Calculated properties

compound  space group  case  functional  remark  result  observed
Rb₅HoO₄  No. 59  -  r2SCAN+rVV10  -  density 4.46 g/cm³; energy above competing phases 27 meV/atom  -
PbCu₂O₂  No. 15  temperature: 300  r2SCAN+U  -  lattice thermal conductivity in its best direction at 300 K by the Boltzmann equation in r2SCAN+U 3.38 W/(m K); mean lattice thermal conductivity with one isotope of each element at 300 K by the Boltzmann equation in r2SCAN+U 2.86 W/(m K); share of the heat-carrying phonons' scattering that is by four-phonon collisions at 300 K by the Boltzmann equation in r2SCAN+U 20.6 %; free path beyond which half of the heat is carried at 300 K by the Boltzmann equation in r2SCAN+U 19.4 nm; lattice thermal conductivity along a at 300 K by the Boltzmann equation in r2SCAN+U 2.76 W/(m K); lattice thermal conductivity along b at 300 K by the Boltzmann equation in r2SCAN+U 2.54 W/(m K)  -
Zn₃Be₂S₅ (912) surface  No. 8  -  DFT (r2SCAN)  -  surface energy 0.57 J/m2  -
antifluorite dimagnesium silicide  -  temperature: 300  DFT (r2SCAN)  -  lattice thermal conductivity in its best direction at 300 K by the Boltzmann equation in r2SCAN 12.44 W/(m K); mean lattice thermal conductivity with one isotope of each element at 300 K by the Boltzmann equation in r2SCAN 13.52 W/(m K); share of the heat-carrying phonons' scattering that is by four-phonon collisions at 300 K by the Boltzmann equation in r2SCAN 8.0 %; free path beyond which half of the heat is carried at 300 K by the Boltzmann equation in r2SCAN 27.6 nm; lattice thermal conductivity along a at 300 K by the Boltzmann equation in r2SCAN 12.44 W/(m K); lattice thermal conductivity along b at 300 K by the Boltzmann equation in r2SCAN 12.44 W/(m K)  thermal conductivity 7.9 W/(m K) (298 K, lattice part)
LiLuTi₂O₆  No. 26  -  DFT (r2SCAN)  -  bulk modulus 161 GPa  -
CsPt₉CuSiAs₂  No. 51  -  DFT (r2SCAN)  -  bulk modulus 96 GPa  -
Zn₃Sn₂P₄Te (101) surface  No. 119  -  r2SCAN+rVV10  may be polar  surface energy 0.92 J/m2  -
HfPo  P4/nmm  -  r2SCAN+D4  the magnetic order is undecided  net magnetic moment 0.04 μB/atom  -